First-principles data

Al2B2Fe3 (space group Cmmm); r²SCAN+DMFT at 600 K with a fixed double counting; relative change in resistivity for a tenfold reduction in the assumed scattering rate 44 %; κe(600 K) from paramagnetic DMFT 12.5 W m⁻¹ K⁻¹
Nd4O12Ti3(11-23) surface (space group R-3); r2SCAN; surface energy γ 1.30 J/m^2
Ca2O16Zr7 (space group R-3); r2SCAN; modulus of elasticity in shear 92 GPa; modulus of elasticity 237 GPa
RbBiS2 (space group R-3m); r2SCAN; mean atomic volume 28.9 Å³/atom
Fr4SF2 (space group Cmmm); r²SCAN+rVV10; mean atomic volume 35.7 Å³/atom
CaNa2Te (space group I4/mmm); r²SCAN+rVV10; mean atomic volume 36.3 Å³/atom
rocksalt GeS (space group Fm-3m); r²SCAN+D4; bulk modulus K 66 GPa; vs lab value: GeS (alpha-SnS type, Pnma): bulk modulus = 40.7 GPa
CsInTe2 (space group I4/mcm); r²SCAN+rVV10; orientation-averaged dn/dp 63.88 10⁻³ per GPa; maximum stress-optic coefficient 74.42 per TPa; maximum acousto-optic figure of merit M2 for longitudinal waves 170.10 10⁻¹⁵ s³/kg; maximum n⁷p²/(ρv) for Brillouin scattering 1642 10⁻⁹ m² s/kg